Computed values

Calculations on a surface Hf atom (bonded to 6 O, and to O of the adsorbate; 1.9 Å below the adsorbate-free surface's top heavy atom) beside the adsorbed product of the step O-Ta(NMe2)4* + H2O → O-Ta(NMe2)3(OH)* + HNMe2 (earlier: Ta(NMe2)5 binds at O-H and loses NMe2 as HNMe2) on (1̄11)-oriented monoclinic HfO₂ after surface hydroxylation (2.3 × 10¹⁴ terminal and 2.3 × 10¹⁴ bridging OH groups/cm²) (adsorbed at an areal density of 0.76/nm²) with HSE06 ΔSCF on r2SCAN+rVV10 geometries (remark: its lab check passed, but had no case like this; the product may have lower forms; less sure for a transition metal in a compound) yield a core-level Hf 4f7/2 binding-energy shift (relative to the substrate's own line) of 0.00 eV.